| crystal | symmetry | system | experiment | method | remark | result |
|---|---|---|---|---|---|---|
| RhCp(CO) adsorbed on Al/Rh-terminated RhAl(110) | - | - | - | rev-vdW-DF2 | - | total net Bader charge summed over the adsorbate atoms -0.85 e; adsorbate-induced work function change, one adsorbate per 1.01 nm² -0.65 eV; highest adsorbate normal-mode frequency (harmonic approximation) 3159 cm⁻¹ |
| amorphous In-Ga oxide (In:Ga = 1:2) | - | O atom (bonded to 1 In and 2 Ga at 1.81 to 2.17 Å), defect-free, quenched sample 2 | - | HSE06 on r²SCAN geometries | such values missed their lab check; a learned potential made the glass | ¹⁷O quadrupole coupling constant (C_Q) 5.91 MHz |
| an O vacancy near the interface of HfO2/SiO2 on Si(110) | - | 1.2 Å into the amorphous SiO2 from interface 1, the upper (110) face of Si against SiO2, total charge 0, reaction: Si-Si + H2 → Si-H + H-Si | - | HISS | one path at one site in one model; not checked against measurements | activation barrier in the forward direction 1.45 eV; activation energy for the reverse reaction, Ea,r 2.95 eV; reaction energy, ΔE -1.50 eV |
| CaPd2P2 | I4/mmm | - | a = 4.145 Å (ThCr2Si2 type, X-ray powder diffraction) | DFT (PBEsol) | - | a-axis length 4.1147 Å; c 9.6127 Å |
| ruthenium adatom on the mixed aluminum–ruthenium termination of Os2Al3-type Ru2Al3(110) | - | bulk-truncated surface | - | DFT (PBEsol) | the same calculation in r2SCAN missed its lab check on pure metals' adatoms; its lowest form is Ru on Al's site plus Al adatom; this ideal face wouldn't be stable in equilibrium; uses lower magnetic states in which it wasn't relaxed | migration energy along [-110] 1.44 eV; Q∥ (E_f + Em) for diffusion parallel to [-110], stoichiometric crystal at 300 °C 2.81 eV; migration barrier along [-110] relative to the lowest metastable state on the path 0.50 eV; saddle-point energy for hopping along [-110], referenced to the unreconstructed defect 0.60 eV; migration barrier perpendicular to [-110] 1.68 eV; diffusion activation energy Q = E_f + Em across [-110], stoichiometric crystal at 300 °C 3.05 eV |
| beta-Si3N4 | P63/m | Mg on Si's site next to O on N's site, charge 0, spin 1/2, on the N site with 3 Si at a mean 1.74 Å, about C1 symmetry, nucleus: Si with 4 N at 1.72 to 1.74 Å, 1.74 Å from the atom with the most spin, the higher in isotropic coupling's size of 2 such | - | hybrid DFT (HSE06) | the isotropic part lacks core polarization | weakest principal silicon-29 hyperfine coupling 28.2 MHz; median-magnitude eigenvalue of A(²⁹Si) 28.5 MHz; ²⁹Si principal hyperfine coupling constant of largest magnitude 29.1 MHz |
| F-terminated Si(100)-(2×1) (one F per dimer atom) | - | etch step (*Si)CF3 + HF(g) → *SiF + CHF3(g) (HF breaking the last C-Si back bond; once the site has reacted with 2 F2; C in place of the reacting Si atom), supercell cross-section 1.18 nm² | - | RPBE//r²SCAN+rVV10 | not checked against measurements | reactant adsorption energy (negative if bound) 0.12 eV |
| an isolated pair of neutral Fe and La atoms | - | lowest electronic state found, head-on collision, by centre-of-mass energy | - | scalar-relativistic ωB97M-V | not checked against measurements | r_min at 1000 eV 0.623 Å; r_min at 3000 eV 0.4487 Å |
| NH3(a) → NH2(a) + H(a) on the Si-terminated (10-12) face of TaSi2 | - | - | - | optB88-vdW//rev-vdW-DF2 | the same calculation in rev-vdW-DF2 missed its lab check | barrier height from the adsorbed reactant to the transition state 1.07 eV; transition-state energy relative to the gas-phase reactant 0.20 eV |
| aqueous-phase Si–C bond cleavage by H2O in a SiF3-CH3 cluster model of low-k organosilicate glass | - | associative pathway in pure water, 3 extra explicit H2O | - | PBE0-D3(BJ)/SMD//B3LYP-D4 | this method missed its lab check; the change with temperature is unreliable | base-10 logarithm of the per-bond Eyring rate (s⁻¹) in neat water at 80 °C -10.4; base-10 logarithm of the per-bond Eyring rate (s⁻¹) in neat water at 160 °C -7.7 |
| SrTiO3 in non-crystalline form | - | reaction Sr-O + H2O → Sr-OH + H-O of one molecule with one Sr-O bond, attack at Sr in 7-fold O coordination, breaking a typical 2.65 Å bond to O, which has 1 Ti and 3 Sr nearest neighbors and bond angles of 101°, 116° and 125° with that bond | - | PBE0-D3(BJ) on r²SCAN+rVV10 geometries | a learned potential made the glass | theoretical Γ-point band gap of the cell before the molecule is introduced 5.25 eV; theoretical Γ-point band gap of the supercell in the pre-reaction complex 5.21 eV; theoretical HOMO–LUMO gap of the product cell at Γ 5.19 eV |
| bare Mo(110) | - | reaction Mo-[C5H13O2Si]* + MoO2Cl2 → Mo-MoOCl2(O[C5H13O2Si])* at a full inhibitor layer of trimethoxy(propyl)silane (bound by Si(nPr)(OMe)3 → SiC5H13O2* + CH2O* + ½ H2; 2.0 per nm²), 1.54 nm² cell, gas at 10 Pa | - | transition-state theory on rev-vdW-DF2//r²SCAN+rVV10 | not checked against measurements; from a constrained structure, not a true saddle; the adsorbed precursor is ionized, so this holds only at about one per cell; the top may be a constrained point on the way into the layer; with estimated vibrations | common logarithm of the forward reaction rate coefficient (per second, from the adsorbed state) at 400 °C 8.4 |
| the aqueous oxidation of the Ge-Ge bond of Ge(SiH3)2(OH)-GeH3 (a cluster model of SiGe) by peracetic acid | - | 3 further explicit waters, etchant at 1 mol/L, one-step oxidation | - | PBE0-D3(BJ)/SMD//B3LYP-D4 | this method missed its lab check; B3LYP-D4 and ωB97M-V disagree, so the saddle may be misplaced; ωB97M-V's barriers for Ge and SiGe are far above those from measured etch rates | Gibbs free energy barrier at 25 °C (largest rise from the reactants or any preceding minimum) 115.5 kJ mol⁻¹; per-bond log10 TST rate (rate in s⁻¹) for 1 M etchant at T = 25 °C -7.4 |
| rutile-type TiO2 with 1 Ge substituted for Ti per 8 formula units | - | stress-free, space group C2/m, the ideal rutile cell's axes a ≤ b, single domain at 0 K and fixed strain | - | DFT (PBEsol) | the same calculation in r2SCAN+rVV10 missed its lab check; undoped rutile TiO2 comes out much too soft | smallest principal component of the static permittivity tensor 97.4; intermediate principal static relative permittivity 184; highest principal value of the static permittivity tensor 203 |
| CH3CH2CH3 on Ni/Si-terminated NiSi(111) | - | - | - | rev-vdW-DF2 | this method missed its lab check | adsorption energy E_ads (negative = bound) -0.34 eV; formation energy referenced to gas-phase CH4 and H2 0.99 eV |
| amorphous SiO2 with 4.1 OH per nm² | - | tricarbonyl(trimethylenemethane)ruthenium adsorbed on a full inhibitor layer of (3-aminopropyl)triethoxysilane (bound by APTES + H* → SiC7H18NO2* + C2H6O; 1.4 per nm²), less one molecule per cell,, 1.45 nm² cell | - | r²SCAN+rVV10 | not checked against measurements; one patch of a glass that a learned potential made; the slab has a lower form | molecular ΔE_ads (negative for binding) -0.79 eV |
| zinc-blende SiGe | - | C interstitial, alloy with ordered site occupancy, spin-only moment 1 μ_B at charge state +1, 0 μ_B at charge state 0 | - | DFT (r2SCAN) | - | ΔQ (+1/0) 1.07 amu^½ Å; maximum ionic displacement between the +1 and 0 charge states 0.04 Å |
| I in place of one Sc atom 2.6 Å below the Al/Sc-terminated Al3Sc(111) surface | - | I relaxes off the site | - | rev-vdW-DF2 | this method missed its lab check on pure metals; metastable, as a structure with a displaced host atom lies lower | incorporation energy of I in place of Sc (I supplied by gaseous HI minus ½ H2, displaced atom going to crystalline Sc) 2.97 eV; segregation energy E_seg with respect to the same type of site at a depth of 4.9 Å (negative if this site is favoured) -2.04 eV |
| dissociation of an isolated TaO2F molecule into TaO2 and F⁻ upon capture of a free electron | - | - | - | ωB97M-V//ωB97X-D3(BJ) | not checked against measurements | 0 K thermochemical threshold energy 2.72 eV |
| intermediate in the aqueous cleavage of the Si-B bond of Si(OH)3-BH3⁻ (a cluster model of boron-doped silicon) by OH⁻ | - | 3 further explicit waters, etchant at 1 mol/L, dissociative path; at this point: with the bond broken and nothing in its place | - | ωB97M-V/SMD//B3LYP-D4 | continuum solvation is poor at so high a charge | WBI of the Si–B bond to the leaving group 0.13; charge of the central Si in Knizia's intrinsic atomic orbital scheme 1.80 e; charge of the departing B atom in the intrinsic atomic orbital basis -0.37 e |
| gas-phase reaction Al(C2H5)3 → Al(C2H5)2 + C2H5 | - | - | - | RPBE//PBE0-D3(BJ) | not checked against measurements | enthalpy of reaction at 298 K 268.5 kJ mol⁻¹ |
| reaction Ru(acac)2(CO)2* + H* → Ru(acac)(CO)2* + Hacac* on Al-terminated RuAl(100) | - | Hacac: acetylacetone (enol), acac: acetylacetonate | - | harmonic transition-state theory on optB88-vdW//rev-vdW-DF2 | the same calculation in rev-vdW-DF2 missed its lab check on barriers; the barrier may be too low, as DFT didn't follow the whole path; the barrier may be far too high, as the path may not begin at the reactant's lowest pose; only an estimate, as no saddle converged | lg(kf/s⁻¹) at 200 °C, site-normalised, unit coverages 2.3; lg(kf/s⁻¹) at 300 °C, site-normalised, unit coverages 4.7; lg(kf/s⁻¹) at 400 °C, site-normalised, unit coverages 6.4; log10 of the reverse reaction rate per site in s⁻¹ at unit coverages and 300 °C -11.9 |
| Cu2O(100) with 5.6 bridging OH/nm² (model of native copper oxide) | - | reaction Ru(EtCp)2 → C14H17Ru* + H* (by C-H scission, and then H2O leaves to the gas; Ru(EtCp)2 = bis(ethylcyclopentadienyl)ruthenium) at a full inhibitor layer of acetylacetone (enol) (bound by Hacac + OH* → C5H7O2* + H2O; 2.8 per nm²), less one molecule per cell,, 1.43 nm² surface unit cell, gas-phase pressure of 10 Pa | - | transition-state theory on optB88-vdW//r²SCAN+rVV10 | not checked against measurements; with estimated vibrations | log10(net TOF / s⁻¹) at 150 °C, without competing reactions -5.5; log10(net TOF / s⁻¹) at 250 °C, without competing reactions -4.7; log10(net TOF / s⁻¹) at 350 °C, without competing reactions -4.0 |
| In-Ga-Zn oxide (amorphous, 1:1:2 metal atomic ratio) | - | Zn atom (bonded to 5 O at 1.90 to 2.19 Å), quenched structure 4, no defects | - | HSE06 on r²SCAN geometries | such values missed their lab check; a learned potential made the glass | ⁶⁷Zn C_Q -24.2 MHz |
| an adatom of S on free-standing monolayer 2H-MoTe2 | - | - | - | dielectric-dependent range-separated hybrid r²SCAN | the defect holds the carrier little better than the perfect sheet does; a charge is only barely stable; such values missed their lab check | (-1/0) level relative to the valence band maximum 1.75 eV; (-1/0) level's depth below the conduction band minimum 0.15 eV; vacuum-referenced (0/-1) charge transition level -3.65 eV |
| gas-phase dissociation Ru(CO)3(py) → Ru(CO)2(py) + CO | - | py: pyridine | - | B2GP-PLYP-D3(BJ)//ωB97X-D3(BJ) | not checked against measurements | ΔE_diss(0 K) 1.77 eV |
| thermal ALD of Ni2Si on Ni-terminated δ-Ni2Si(100) (axes b < a < c) from NiCp2, then SiH4 | - | doses: 10 Pa for 2 s then 100 Pa for 10 s, with 5 s purges | - | a mean-field microkinetic model on RPBE//rev-vdW-DF2 (worse than guessing on published processes) | this model missed its lab check; the model has no sink for the precursor's carbon, so any that stays limits growth; saturation is unsure, as dense layers rebuild the surface; no growth of Ni2Si; that may be false, as this functional puts deposition too far uphill | net Ni GPC at 400 °C 0.00 atoms/nm²; net Si GPC at 400 °C 0.00 atoms/nm² |
| polar orthorhombic (Pca21) Hf0.5Zr0.5O2 with Gd on 6.25% of the cation sites, Ce on 3.12% of the cation sites and compensating vacancies on 1.56% of the O sites | - | stress-free, one quasi-random Zr15Hf14Gd2CeO63 cell, uniform polarization reversal through the tetragonal structure | - | DFT (PBEsol) | the same calculation in r2SCAN+rVV10 missed its lab check; real films switch at far lower fields | intrinsic Ec from the steepest slope of the path (forward) 9.5 MV/cm; ideal coercive field from the steepest point of the switching energy profile, backward 5.9 MV/cm |
| isolated neutral Rb–Rh diatomic system | - | lowest-energy electronic solution found, vs. two non-interacting atoms | - | scalar-relativistic ωB97M-V | not checked against measurements | interatomic potential at 2.2 Å -0.722 eV |
| SiFI2* → SiFI* + I* on the Si-terminated (10-11) surface of hexagonal MoSi2 | - | - | - | harmonic transition-state theory on RPBE//rev-vdW-DF2 | the surface itself rearranges | log10 of the reverse reaction rate per site in s⁻¹ at unit coverages and 300 °C 5.9 |
| Li2Sr3 | P4_2/mnm | relaxed using the r2SCAN functional | - | r²SCAN + spin-orbit coupling | the structure isn't fully relaxed | ballistic conductance per unit area across the (001) plane 0.223 ×10¹⁵ S/m²; ballistic conductance per unit area across the (100) plane 0.221 ×10¹⁵ S/m²; ballistic conductance per unit area across the (110) plane 0.205 ×10¹⁵ S/m²; ballistic conductance per unit area across the (101) plane 0.234 ×10¹⁵ S/m²; ballistic conductance per unit area across the (111) plane 0.227 ×10¹⁵ S/m² |
| isolated neutral Cu–Ge diatomic system | - | unrestricted formalism, lowest electronic state obtained | - | scalar-relativistic r²SCAN | - | S² expectation value at an internuclear distance of 0.6 Å 0.75; S² expectation value at an internuclear distance of 0.7 Å 0.76; S² expectation value at an internuclear distance of 0.8 Å 0.76; S² expectation value at an internuclear distance of 0.9 Å 0.99; S² expectation value at an internuclear distance of 1 Å 3.76; S² expectation value at an internuclear distance of 1.1 Å 3.76 |